Simulation summary

- zinc-blende NbN (space group F-43m): SevenNet-l3i5 (machine-learned potential) E − E(P63/mmc, form 1) 218.8 meV atom⁻¹